Simulation summary

## Mg2ZnO3 (space group P3m1, trigonal), (0001)-plane biaxial strain: -1.6%
DFT (r2SCAN) results
perpendicular strain ε⊥ along the (0001) normal: 1.816 %

## Li2TaPO6 (space group R3, rhombohedral)
HSE06+D3(BJ) results
theoretical lowest direct band-gap energy E_dir: 5.497 eV

## MgB2ZrO6 (space group R-3, rhombohedral)
DFT-PBEsol results
theoretical lowest direct band-gap energy E_dir: 4.380 eV

## MnFe3PdNi3 (space group P4mm), -0.5% uniaxial strain along [110]
DFT-PBE results
a: 2.616 Å
unit-cell parameter c: 14.29 Å
density: 8.579 g/cc
mean NN distance: 2.530 Å
shortest Pd–X distance (X in the first shell): 2.616 Å
largest Pd–ligand distance in the first coordination shell: 2.742 Å

## WMo2N3 (space group P-3m1)
PET-OMAD-S (machine-learned potential) results
cell volume per atom: 9.8 Å³ per atom

## TaV2N3 (space group P-6m2, hexagonal)
MACE-MPA-0 (machine-learned potential) results
cell volume per atom: 9.5 Å³ per atom

## KLiBi2O6 (space group R32), at 9 GPa
PBE0@PBE results
theoretical band gap: 1.85 eV

## Al4PAs3 (space group Pmm2, orthorhombic), (001) biaxial strain, ε∥ = +3%, ε⊥ = 0
GW (G0W0 from PBE) results
theoretical lowest direct band-gap energy E_dir: 1.934 eV

## CdZnTe2 (space group P3m1), -0.75% biaxial strain in the (0001) plane
CHGNet 0.3.0 (machine-learned potential) results
remark: without LO-TO splitting
highest optical phonon frequency at Γ: 131 1/cm

## HfTiGe2O8 (space group Immm)
DFT (r2SCAN) results
cell volume per atom: 10.4 Å³ per atom

## Mg2TiGeO6 (space group R3, rhombohedral)
MACE-MPA-0 (machine-learned potential) results
bulk modulus B0: 158 GPa

## AgHTa2O6 (space group R3, rhombohedral)
vdW-DF results
theoretical lowest direct band-gap energy E_dir: 2.439 eV

## SnSiO4 (space group Cmmm, orthorhombic), (001)-plane biaxial strain: -0.5%
PET-MAD-S 1.6 (machine-learned potential) results
cell volume per atom: 9.8 Å³ per atom

## SnSiSe4 (space group C2, monoclinic)
GLLB-SC results
theoretical band gap: 2.03 eV

## Ag
DFT-PBEsol results
remark: doubtful
density of states within about 0.2 eV of the Fermi energy: 0.263 states/eV per atom
avg. Fermi velocity vF: 14.14 10⁵ m/s
energy relative to the P63/mmc phase: -0.09 meV atom⁻¹

## NaCrO2 (space group C2/m, monoclinic)
DFT-PBEsol results
⟨d⟩ from the Na site to its 2 NNs: 2.334 Å